First-principles data

| Crystal | Case | Theory | Remark | Result |
|---|---|---|---|---|
| Ta(110) (clean surface) | ordered monolayer of the alkyne C20H38 (R-C≡CH → RCC* + ½ H2, R = octadecyl), coverage 4.35 molecules nm⁻², 1 per surface cell | BEEF-vdW on rev-vdW-DF2 geometries | this kind of calculation missed its lab check; such changes were mostly too negative | change in work function on coating -0.91 eV |
| Ir(111) (clean surface) | ordered monolayer of the thiol C11H24OS (R-SH → RS* + ½ H2, R = 11-hydroxyundecyl), coverage 3.93 molecules nm⁻², 1 per surface cell | rev-vdW-DF2 | this kind of calculation missed its lab check; such changes were mostly too negative | change in work function on coating -2.22 eV |
| bare RuAl(110) | ordered monolayer of the phosphonic acid C6H6F9O3P (R-PO(OH)2 → RPO3H* + ½ H2, R = 1H,1H,2H,2H-perfluorohexyl), 2.66 molecules per nm², 1 per cell | r²SCAN+rVV10 on rev-vdW-DF2 geometries | this kind of calculation missed its lab check; r2SCAN+rVV10's magnetism here may be an artefact; such changes were mostly too negative | change in work function on coating -0.11 eV |
| pristine m-ZrO$_2$(001) | ordered monolayer of the phosphonic acid C10H6F17O3P (R-PO(OH)2 → RPO3H* + H*, R = 1H,1H,2H,2H-perfluorodecyl, H* on a surface anion), coverage 1.86 molecules nm⁻², 1 per surface cell | optB88-vdW on rev-vdW-DF2 geometries | this kind of calculation missed its lab check; such changes were mostly too negative; the surface may rebuild to a lower form; protons moved, so the layer isn't quite the equation's product; includes a rearrangement of the surface; the reference surface relaxed to a lower form | change in work function on coating (the step in the vacuum level, with no band bending) -0.59 eV |
| Pt(111) (clean surface) | ordered monolayer of the carboxylic acid C12H25NO2 (R-COOH → RCOO* + ½ H2, R = 11-aminoundecyl), coverage 4.28 molecules nm⁻², 2 per surface cell | optB88-vdW on rev-vdW-DF2 geometries | this kind of calculation missed its lab check; such changes were mostly too negative; noisy by about 0.05 eV | change in work function on coating -2.67 eV |
| bare Au(111) | ordered monolayer of the phosphonic acid C12H11O3P (R-PO(OH)2 → RPO3H* + ½ H2, R = biphenyl-4-yl), 3.43 molecules per nm², 1 per cell | r²SCAN+rVV10 on rev-vdW-DF2 geometries | this kind of calculation missed its lab check; such changes were mostly too negative; without the herringbone reconstruction | change in work function on coating -0.74 eV |
| bare Rh(111) | ordered monolayer of the phosphonic acid C2H7O3P (R-PO(OH)2 → RPO3H* + ½ H2, R = ethyl), 4.02 molecules per nm², 1 per cell | r²SCAN+rVV10 on rev-vdW-DF2 geometries | this kind of calculation missed its lab check; such changes were mostly too negative | change in work function on coating -1.53 eV |
| Co(0001) (clean surface) | ordered monolayer of the carboxylic acid C7H5F9O2 (R-COOH → RCOO* + ½ H2, R = 1H,1H,2H,2H-perfluorohexyl), coverage 3.81 molecules nm⁻², 2 per surface cell | r²SCAN+rVV10 on rev-vdW-DF2 geometries | this kind of calculation missed its lab check; such changes were mostly too negative | change in work function on coating 0.53 eV |
| Cu(100) (clean surface) | ordered monolayer of the alcohol C4H10O (R-OH → RO* + ½ H2, R = butyl), coverage 4.51 molecules nm⁻², 2 per surface cell | r²SCAN+rVV10 on rev-vdW-DF2 geometries | this kind of calculation missed its lab check; such changes were mostly too negative | change in work function on coating -1.17 eV |
| bare rutile GeO$_2$(110) | ordered monolayer of the thiol C18H38S (R-SH → RS* + H*, R = octadecyl, H* on a surface anion), coverage 4.2 molecules nm⁻², 3 per surface cell | optB88-vdW on rev-vdW-DF2 geometries | this kind of calculation missed its lab check; sensitive to the slab's thickness; such changes were mostly too negative; not every molecule is bonded to the surface; protons moved, so the layer isn't quite the equation's product | change in work function on coating (the step in the vacuum level, with no band bending) -1.54 eV |
| hydroxylated monoclinic-phase HfO$_2$ (001), bridging OH density 7.6 per nm² | ordered monolayer of the silanetriol C4H12O3Si (O-H* + R-Si(OH)3 → O-Si(OH)2R* + H2O, R = butyl), coverage 3.79 molecules nm⁻², 1 per surface cell | optB88-vdW on rev-vdW-DF2 geometries | this kind of calculation missed its lab check; such changes were mostly too negative; the silanes aren't cross-linked | change in work function on coating (the step in the vacuum level, with no band bending) -0.62 eV |
| Al(111) (clean surface) | ordered monolayer of the sulfonic acid C18H38O3S (R-SO3H → RSO3* + ½ H2, R = octadecyl), coverage 3.63 molecules nm⁻², 1 per surface cell | r²SCAN+rVV10 on rev-vdW-DF2 geometries | this kind of calculation missed its lab check; such changes were mostly too negative; a thicker slab binds a little more weakly | change in work function on coating -0.35 eV |